crystal  space group  method  remark  highest polar longitudinal optical phonon frequency [cm^-1]
ZrSnF6  Fm-3m  r²SCAN  has imaginary modes  582
HfWO4  Cmmm  r²SCAN+U and HSE06  -  746
Sr6Se5  C2/m  r²SCAN and r²SCAN+rVV10  -  188
MgZrNi2Sb2  I-42d  r²SCAN  -  267
BaAg2ZrS4  I222  r²SCAN and r²SCAN+rVV10  -  389
RbSc5Te8  C2/m  r²SCAN and r²SCAN+rVV10  -  274
scandium oxyorthosilicate  I4_1/amd  r²SCAN  -  1016
La6ZnGe2S14  P3  r²SCAN  -  436
RbVOF3  Pbam  r²SCAN+U and HSE06  -  1058
Hf2TiNi4Sb4  I-42m  r²SCAN  -  272
Mn2O(BO3)  P21/c  r²SCAN+U and HSE06  -  1406
La2PdO2  I4/mmm  r²SCAN  -  540
Zn3TeO6  R3  r²SCAN  -  714
Mg2CdZn2Se5  Imm2  r²SCAN and r²SCAN+rVV10  -  327
Sr2CrN3  P-1  r²SCAN  -  900
Ag2MnTi2S6  P-31m  r²SCAN+U and PBEsol+U  -  352
Mn2Ti3O8  C2/m  r²SCAN+U and HSE06  -  758
PtBe5  F-43m  r²SCAN  -  753
Sr5Nb4O15  P-3c1  r²SCAN  -  851
ordered Ge0.25Si0.75  P-4m2  r²SCAN  -  495
Y3FeAlS7  P63  r²SCAN and HSE06  -  501
FeAsTe  P21/c  r²SCAN  -  353
Cs3Fe2F9  P6_3/mmc  r²SCAN+U and HSE06  -  583
Mg2SiO4  Cmc21  r²SCAN  -  931
AgIn4AlTe8  P-42m  r²SCAN and r²SCAN+rVV10  -  317
ordered W0.75Mo0.25S2  P-6m2  r²SCAN and r²SCAN+rVV10  -  473
AlGeTe  R-3m  r²SCAN and r²SCAN+rVV10  -  405
YNb3(PO4)6  R3  r²SCAN  -  1285
LaI3  Cmcm  r²SCAN and r²SCAN+rVV10  -  160
CuZnW2O8  P1  r²SCAN and HSE06  -  937
SrCuAs  P6_3/mmc  r²SCAN  -  215
Li2CuSb  F-43m  r²SCAN  -  362